Formula  System  Theory  Remark  Result
EtOH adsorbed on Si(111), with one H on each top Si atom  coverage 0.87 per nm², intact  rev-vdW-DF2//r²SCAN+rVV10  not checked against measurements  electronic adsorption energy ΔE_ads, exothermic negative -0.21 eV
MeCpH adsorbed on Ru(0001)  MeCpH: 1-methylcyclopentadiene  RPBE//rev-vdW-DF2  the same calculation in rev-vdW-DF2 missed its lab check  adsorbate binding energy (negative = attractive) -0.67 eV; ΔE_f [CH4(g)/H2(g) reference] 6.46 eV
benzaldehyde adsorbed on α-cristobalite SiO2(101) with 4.9 single silanols per nm²  associative (non-dissociative) adsorption at 0.61 nm⁻²  ωB97M-V//r²SCAN+rVV10  the same calculation in r2SCAN+rVV10 missed its lab check  electronic adsorption energy ΔE_ads, exothermic negative -0.87 eV
NH3 on fluorinated α-Al2O3(0001) with 5.1 nm⁻² terminal F and 5.1 nm⁻² bridging F  associative (non-dissociative) adsorption at 0.73 nm⁻²  HSE06-D3//r²SCAN+rVV10  not checked against measurements; a bond of the surface opens  electronic adsorption energy ΔE_ads, exothermic negative -1.65 eV
CoCp2 adsorbed on bare monoclinic HfO2(-111)  coverage 0.76 per nm², intact  HSE06-D3//r²SCAN+rVV10  not checked against measurements  electronic adsorption energy ΔE_ads, exothermic negative -1.16 eV
SiH4 adsorbed on Ir(111) already carrying 7.8 F adatoms per square nanometre  lateral cell area: 1.03 nm²  r²SCAN+rVV10//rev-vdW-DF2  the same calculation in rev-vdW-DF2 missed its lab check on clean surfaces; an adsorbed state may be short-lived; only a state on top of the layer, and a chemisorbed one may have been missed; it may split as it lands  adsorbate binding energy (negative = attractive) -0.18 eV
HfI4 on the hydroxylated (001) facet of anatase-phase TiO2 carrying 4.7 terminal OH groups per nm²  associative (non-dissociative) adsorption at 0.78 nm⁻²  r²SCAN+rVV10  not checked against measurements; the real surface's reconstruction is left out  electronic adsorption energy ΔE_ads, exothermic negative -1.60 eV
W(NtBu)2(NMe2)2 adsorbed on bare Mo(110)  associative (non-dissociative) adsorption at 0.65 nm⁻²  rev-vdW-DF2  the same calculation in r2SCAN+rVV10 missed its lab check; partly dissociated, with a bond stretched by over 18%; at best metastable, as a reacted form is lower in r2SCAN+rVV10  electronic adsorption energy ΔE_ads, exothermic negative -4.18 eV